First-principles data

compound  space group  case  functional  remark  result
As2Ba3H3Mg3Sb  R3  -  PET-MAD-S 1.6 (machine-learned potential)  -  GH 24.79 GPa; Hill-averaged Young's modulus 60.76 GPa; Γ-point frequency of the computational cell's topmost phonon branch 1074 cm⁻¹; BaMgAsH–BaMgSbH mixing energy (P3m1 endmembers as reference) 2.554 meV/atom; VRH Poisson's ratio 0.225; polycrystalline P-wave velocity 3.974 km s⁻¹
K2SrSnTe4 (potassium strontium tin telluride)  I-42m  +1.5% uniaxial strain along [100], other dimensions held  SevenNet-0+D3(BJ) (machine-learned potential)  -  strain energy 0.725 meV/atom; uniaxial stress (tension positive) 0.446 GPa
Ba2AuN (barium gold nitride)  R-3m  -  DFT (PBEsol)  -  calculated smallest valence-to-conduction band gap at the same k-point 0.500 eV
Ti2MoVN4  P3m1  -  LAK  doubtful: it includes the strain energy of another functional's geometry  E_form -1.17 eV atom⁻¹
Mg3Hf4Zr2N3  P-1  -  DFT (r2SCAN)  -  V/N 17.5 Å3/atom
Hf3SnC (hafnium tin carbide)  Pm-3m  -  optB88-vdW  -  E_form -0.47 eV atom⁻¹
As4CdMgSi2  I-4  -  rev-vdW-DF2  -  reciprocal of the direction-averaged inverse hole effective mass 0.200 m_0
CdMgSSe  Pmm2  +0.8% biaxial strain in the (010) plane  DFT (r2SCAN)  without LO-TO splitting  highest optical phonon frequency at Γ 325 cm⁻¹
Cu3Ge  P6_3/mmc  -  hybrid DFT (HSE06)  -  N(E) within ~0.2 eV of EF 0.218 states/eV per atom
BMg3N3  P4/mmm  at 8 GPa  r²SCAN+rVV10  -  calculated bandgap energy 0.56 eV
Pb2Sn2HgS5 (lead tin mercury sulfide)  Cm  -  PET-MAD-S 1.6 (machine-learned potential)  -  minimum optical phonon frequency ω_min at the Γ point (imaginary modes negative) 27.04 cm⁻¹
Hf5In  P-62m  -  DFT (PBEsol)  -  N(E) within ~0.2 eV of EF 0.675 states/eV per atom; GH 59.65 GPa; Hill-averaged Young's modulus 152.3 GPa; elastic stiffness constant C11 191.0 GPa; elastic stiffness constant C12 65.45 GPa; elastic stiffness constant C13 77.00 GPa
GeIn2MgN4  I-42m  -1.5% biaxial strain in the (100) plane, other dimensions held  RS-DDH  -  calculated bandgap energy 2.24 eV
Zr-Ru-Al compound ZrRuAl2  F-43m  -  MGGAC  -  reciprocal of the direction-averaged inverse hole effective mass 0.459 m_0
delafossite AgAlO2  R-3m  -  PBEsol on HSE06 bands with spin–orbit coupling  -  directionally averaged electron mobility at 300 K 102.6 cm²/(V s); electron mobility (⊥ c, 300 K) 60.97 cm²/(V s); μe,∥c (300 K) 185.9 cm²/(V s)
Hf4PdAg  Cmmm  -  HISS+SOC  -  V/N 20.1 Å3/atom
LiAg3TiSe2S2  Cmm2  -  DFT (PBEsol)  -  bulk modulus 37 GPa
Hf3S4Te2  C2/m  +2% biaxial strain in the (100) plane  mBEEF  -  N(E) within ~0.2 eV of EF 0.076 states/eV per atom
PtS3SeW  Cm  -  optB88-vdW  -  calculated bandgap energy 0.00 eV
Ca3S8SiSr3  R-3m  -  DFT (r2SCAN)  -  reciprocal of the direction-averaged inverse hole effective mass 0.651 m_0
Ag2S3SeSiSr  P1  -  DFT (r2SCAN)  -  reciprocal of the direction-averaged inverse hole effective mass 0.408 m_0; GH 18.06 GPa; Hill-averaged Young's modulus 48.10 GPa; VRH Poisson's ratio 0.332; polycrystalline P-wave velocity 3.941 km s⁻¹
Nb2AlN (niobium aluminum nitride)  P6_3/mmc  -  DFT (r2SCAN)  -  V/N 13.9 Å3/atom
AuPt2  P-3m1  -  PET-OMAD-S (machine-learned potential)  -  bulk modulus 230 GPa
Hf-Ni-Au compound HfNi4Au  F-43m  -  DFT (PBEsol)  -  N(E) within ~0.2 eV of EF 0.638 states/eV per atom; GH 100.7 GPa; Hill-averaged Young's modulus 261.5 GPa; elastic stiffness constant C11 334.2 GPa; elastic stiffness constant C12 156.8 GPa; elastic stiffness constant C44 109.7 GPa
W-Ru-Cu compound WRu2Cu  Fm-3m  -  DFT (PBEsol)  -  E_form 0.10 eV atom⁻¹
La2Mg2NSb2  I4/mmm  -  hybrid DFT (HSE06)  -  N(E) within ~0.2 eV of EF 0.270 states/eV per atom; GH 41.93 GPa; Hill-averaged Young's modulus 103.3 GPa; elastic stiffness constant C11 113.2 GPa; elastic stiffness constant C12 58.73 GPa; elastic stiffness constant C13 24.19 GPa
Mg2Cd3S5 (magnesium cadmium sulfide)  I-4m2  -  DFT-LDA  -  V/N 23.0 Å3/atom
Mg-Zr-Rh compound Mg3ZrRh4  P4/mmm  -  DFT (PBEsol)  without LO-TO splitting  highest optical phonon frequency at Γ 333 cm⁻¹
Ba8P4SO  C2/m  -  hybrid DFT (HSE06)  -  E_form -1.44 eV atom⁻¹
Pb2Zn2S3Te  Pm  on the lattice of Pb2Cd2S3Te  DFT (r2SCAN)  without LO-TO splitting  highest optical phonon frequency at Γ 278 cm⁻¹
La4S2TeSeH4  C2/m  +0.75% biaxial strain in the (010) plane  DFT (r2SCAN)  -  static dielectric constant κ 15.5
BaTe (barium telluride)  Pm-3m  -1% biaxial strain in the (001) plane  DD-RSH-CAM  -  calculated smallest valence-to-conduction band gap at the same k-point 1.686 eV